DFT results

According to r²SCAN, Li2SbAsO6 (R3) has an energy of mixing from LiAsO3 and LiSbO3 in the R-3 structure of 10.69 meV/atom.